First-principles data

Calculations on Mn3Cr(PO4)4 [Pm] with r²SCAN+U yield a net spin moment of 0.04 μB per atom.